{"formula": "La2AgCu", "sg": "P4/mmm, No. 123", "xc": "GGA-PBEsol", "second-order elastic constant C13 [GPa]": 50.43, "second-order elastic constant C33 [GPa]": 62.06, "second-order elastic constant C44 [GPa]": 25.41, "direction-averaged Drude plasma frequency [eV]": 4.615, "free-carrier plasma energy in the ab plane [eV]": 4.776, "bare c-axis plasma frequency ω_p,c [eV]": 4.276}
{"formula": "Sc3InY2N6", "sg": "P3m1, No. 156", "xc": "GGA-PBEsol", "second-order elastic constant C13 [GPa]": 97.07, "second-order elastic constant C33 [GPa]": 371.3, "second-order elastic constant C44 [GPa]": 112.2, "ν_VRH": 0.233, "polycrystalline longitudinal sound velocity [km s⁻¹]": 7.893, "isotropic aggregate V_S [km s⁻¹]": 4.658}
{"formula": "NbPd", "sg": "P4/mmm, No. 123", "xc": "r²SCAN", "second-order elastic constant C13 [GPa]": 146.8, "second-order elastic constant C33 [GPa]": 333.9, "second-order elastic constant C44 [GPa]": 115.8, "ν_VRH": 0.338, "polycrystalline longitudinal sound velocity [km s⁻¹]": 5.460, "isotropic aggregate V_S [km s⁻¹]": 2.700}
{"formula": "Cd3Mg2S3Se2", "sg": "R3m", "xc": "GGA-PBEsol", "second-order elastic constant C13 [GPa]": 39.46, "second-order elastic constant C33 [GPa]": 87.39, "second-order elastic constant C44 [GPa]": 14.19, "ν_VRH": 0.366, "polycrystalline longitudinal sound velocity [km s⁻¹]": 4.303, "isotropic aggregate V_S [km s⁻¹]": 1.978}
{"formula": "VTi2S3Se3", "sg": "P3m1", "xc": "rVV10", "second-order elastic constant C13 [GPa]": 16.12, "second-order elastic constant C33 [GPa]": 46.42, "second-order elastic constant C44 [GPa]": 13.45, "maximum local spin moment [μ_B]": 0.870, "ν_VRH": 0.238}
{"formula": "In6P5As", "sg": "P-4m2, No. 115", "xc": "GGA-PBEsol", "second-order elastic constant C13 [GPa]": 51.31, "second-order elastic constant C33 [GPa]": 91.66, "second-order elastic constant C44 [GPa]": 41.53, "ν_VRH": 0.292, "H_V (empirical estimate) [GPa]": 4.724, "polycrystalline longitudinal sound velocity [km s⁻¹]": 4.655}
{"formula": "ScGaAl2N4", "sg": "P-42m, No. 111", "xc": "GGA-PBEsol", "second-order elastic constant C13 [GPa]": 151.6, "second-order elastic constant C33 [GPa]": 244.3, "second-order elastic constant C44 [GPa]": 109.2, "ν_VRH": 0.314, "polycrystalline longitudinal sound velocity [km s⁻¹]": 8.387, "isotropic aggregate V_S [km s⁻¹]": 4.371}
{"formula": "RhCu2In", "sg": "P4/mmm", "xc": "HSE", "second-order elastic constant C13 [GPa]": 104.7, "second-order elastic constant C33 [GPa]": 188.6, "second-order elastic constant C44 [GPa]": 75.31, "ν_VRH": 0.311, "polycrystalline longitudinal sound velocity [km s⁻¹]": 4.787, "isotropic aggregate V_S [km s⁻¹]": 2.505}
{"formula": "YTiS", "sg": "P4/nmm, No. 129", "xc": "HSE", "second-order elastic constant C13 [GPa]": 40.57, "second-order elastic constant C33 [GPa]": 170.7, "second-order elastic constant C44 [GPa]": 54.76, "maximum local spin moment [μ_B]": 0.763, "ν_VRH": 0.232}
{"formula": "VRh2Ir", "sg": "P4/mmm, No. 123", "xc": "GGA-PBEsol", "second-order elastic constant C13 [GPa]": 208.9, "second-order elastic constant C33 [GPa]": 516.3, "second-order elastic constant C44 [GPa]": 242.3, "direction-averaged Drude plasma frequency [eV]": 5.549, "free-carrier plasma energy in the ab plane [eV]": 5.458, "bare c-axis plasma frequency ω_p,c [eV]": 5.729}
{"formula": "Zr2TiAg", "sg": "P4/mmm, No. 123", "xc": "GGA-PBEsol", "second-order elastic constant C13 [GPa]": 101.8, "second-order elastic constant C33 [GPa]": 151.1, "second-order elastic constant C44 [GPa]": 71.57, "ν_VRH": 0.327, "polycrystalline longitudinal sound velocity [km s⁻¹]": 4.857, "isotropic aggregate V_S [km s⁻¹]": 2.463}
{"formula": "TiSi4C5", "sg": "P3m1, No. 156", "xc": "GGA-PBEsol", "second-order elastic constant C13 [GPa]": 78.49, "second-order elastic constant C33 [GPa]": 471.6, "second-order elastic constant C44 [GPa]": 32.58, "ν_VRH": 0.312}
{"formula": "PdFeOTe", "sg": "P4/nmm, No. 129", "xc": "HSE", "remark": "doubtful: it relaxed to a cell whose proportions differ from the given one's by over 8%", "second-order elastic constant C13 [GPa]": 22.29, "second-order elastic constant C33 [GPa]": 88.49, "second-order elastic constant C44 [GPa]": 5.64, "maximum local spin moment [μ_B]": 3.785, "ν_VRH": 0.348}
{"formula": "RuPt", "sg": "P4/nmm", "xc": "GGA-PBEsol", "second-order elastic constant C13 [GPa]": 219.5, "second-order elastic constant C33 [GPa]": 474.7, "second-order elastic constant C44 [GPa]": 145.6, "ν_VRH": 0.288, "polycrystalline longitudinal sound velocity [km s⁻¹]": 5.464, "isotropic aggregate V_S [km s⁻¹]": 2.980}
{"formula": "SnPtS4", "sg": "P-3m1, No. 164", "xc": "rev-vdW-DF2", "second-order elastic constant C13 [GPa]": 21.06, "second-order elastic constant C33 [GPa]": 27.22, "second-order elastic constant C44 [GPa]": 14.45, "ν_VRH": 0.238}
{"formula": "Sr2PtH4", "sg": "I4/mmm, No. 139", "xc": "BEEF-vdW", "second-order elastic constant C13 [GPa]": 19.46, "second-order elastic constant C33 [GPa]": 78.50, "second-order elastic constant C44 [GPa]": 14.67, "ν_VRH": 0.264, "polycrystalline longitudinal sound velocity [km s⁻¹]": 3.391, "isotropic aggregate V_S [km s⁻¹]": 1.921}